Computed values

Compound & Symmetry & Case & Method & Remark & Result \\
\hline
densified amorphous SiO$_2$ network & - & reaction Si-O + NH3 → Si-NH2 + H-O of one molecule with one Si-O bond, at one Si–O–Si linkage of 138°, 1.63 Å breaking bond selected for a low-energy final state, target Si bonded to 4 O, leaving O to 2 Si & r2SCAN+rVV10 & not checked against measurements; the glass is a bond-switching model; other bonds change too & ΔE(free molecule + empty glass → pre-reaction complex) 0.27 eV \\
bare Pd(111) & - & surface Pd atom (bonded to 9 Pd, and to Si of the adsorbate; 0.1 Å above the adsorbate-free surface's top heavy atom; Pd-Pd 2.73 to 2.80 Å, Pd-adsorbate Si 2.61 Å) beside reacted SiH2Cl2 (split into Cl2Si (on Pd) and 2 × H (on Pd)), coverage 0.95 per nm² & r2SCAN ΔSCF on r2SCAN+rVV10 geometries & its lab check passed, but had no case like this; other products may be lower & Pd 3d5/2 BE (vs. E$_F$, one-point calibration to experiment) 335.11 eV; XPS chemical shift of Pd 3d5/2 from the substrate component 0.02 eV; initial-state component of the Pd 3d5/2 binding energy shift with respect to the substrate line -0.24 eV; final-state contribution to the Pd 3d5/2 core-level shift relative to the substrate peak 0.26 eV \\
the reaction Ru(CH2CHCHCH2)(PhEt)* → Ru(PhEt)* + CH2CHCHCH2* on Ru(0001) precovered with 7.5 NH per nm² & - & 1.59 nm² cell, PhEt: ethylbenzene & harmonic transition-state theory on optB88-vdW//rev-vdW-DF2 & the same calculation in rev-vdW-DF2 missed its lab check on clean surfaces' barriers; an adsorbate's ring lies on the surface, and has nearly left its metal; the layer has a lower arrangement that the search missed; the barrier may be far too high, as the path may not begin at the reactant's lowest pose; a lower path may have been missed; only an estimate, as no saddle converged; may be too fast, as any rise to the separated fragments isn't counted & log10 k$_{fwd}$ (s⁻¹) at 200 °C -1.4; log10 k$_{fwd}$ (s⁻¹) at 300 °C 1.7; log10 k$_{fwd}$ (s⁻¹) at 400 °C 3.9 \\
non-crystalline In-Ga oxide of metal composition In:Ga = 2:1 & - & O atom (bonded to 2 In and 2 Ga; 3.44 Å from the defect) at an O vacancy (charge 0; the missing O was bonded to 4 In; nearest metals In at 1.6 Å, In at 2.2 Å, In at 2.2 Å, In at 2.6 Å and In at 3.6 Å) & HSE06 on r2SCAN geometries & such values missed their lab check; a learned potential made the glass & ¹⁷O quadrupolar coupling constant C_Q 3.36 MHz \\
NiSi & No. 62 & phosphorus interstitial migration, kick-out configuration with P in place of Si at the energy minimum, transport along the fastest axis [010] & r2SCAN + harmonic transition-state theory & not checked against measurements; the lowest interstitial has a host atom off its site, which may take a high barrier to reach; in the undisturbed crystal it would dissolve less, bind to vacancies much more strongly and perhaps move faster; one saddle of the network is mostly a move of host atoms, with an assumed prefactor; most of the impurity would be trapped at vacancies, so a measured diffusivity would be lower; reaching this path from the most stable site may cost more & base-10 logarithm of the diffusivity D (m²/s) at 100 °C -29.3; base-10 logarithm of the diffusivity D (m²/s) at 400 °C -19.5; base-10 logarithm of the diffusivity D (m²/s) at 800 °C -14.9; diffusion E$_a$ (local Arrhenius slope, 400 °C) 1.64 eV; log10 of the diffusion pre-exponential factor D$_0$ (m²/s) at 400 °C -7.3 \\
Mo$_3$Si & No. 223 & vacancy-mediated migration of lithium, occupying the Mo lattice site, associated with a missing Mo atom & PBEsol on r2SCAN geometries & not checked against measurements & solute–vacancy binding energy (positive = attractive) 0.19 eV \\
AlSc & No. 221 & substitutional platinum on the aluminum site, element-rich limits at μ$_i$ = μ$_i$(pure element) or where a vacancy formation energy reaches zero, other compounds neglected & r2SCAN & not checked against measurements & dissolution energy of Pt from bulk Pt (Sc-rich) -2.39 eV; dissolution energy of Pt from bulk Pt (Al-rich) -1.40 eV \\
SiH2Cl adsorbed on Si-terminated C54-TiSi2(111) precovered with 15.4 F per nm² & - & 1.36 nm² cell & rev-vdW-DF2 & the surface itself rearranges; the layer rearranges into a lower form than its reference; an adsorbed state may be short-lived; the layer has a lower arrangement that the search missed; may include a further rebuilding of the surface & q$_{ads}$ (Bader) 0.55 e; change in work function due to adsorption -0.61 eV; highest adsorbate normal-mode frequency (harmonic approximation) 2218 cm⁻¹ \\